Simulation summary

Al2GaCr in I4/mmm
functional: DFT-PBEsol
average DOS within approximately ±0.4 eV of the Fermi level: 0.374 states/eV per atom
largest atomic spin magnetic moment: 1.659 μB

Lu2Ge2O7 in C2/m
functional: DFT-PBEsol
elastic Debye temperature θD: 386.5 K

CeIrGa3 in Fmm2
functional: PET-OMat-S (machine-learned potential)
volume per atom: 19.5 Å^3/atom

Ga2Mg4N in I4_1/amd, neutral N interstitial, 28-atom cell
functional: revTPSS
average DOS within approximately ±0.4 eV of the Fermi level: 0.200 states/eV per atom

Ga5As2Sb3 in I-4m2
functional: r2SCAN+rVV10
calculated lowest direct band-gap energy E_dir: 0.463 eV

CrInCs2Cl6 in Fm-3m
functional: DFT-r2SCAN
remark: not the ground state
volume per atom: 30.3 Å^3/atom

imiterite (Ag2HgS2) in P21/c, (010) surface, 3.9 Å film
functional: mTASK
E_vac − E_VBM: 5.04 eV

Hg2Zn2SeTe2S in P1
functional: DFT-PBEsol
ρ_calc: 6.825 g/cm3
average nearest-neighbor distance: 2.498 Å
lattice parameter a: 8.173 Å
lattice parameter b: 8.183 Å
lattice parameter c: 8.494 Å
average nearest-neighbor distance around Zn (CN = 4): 2.519 Å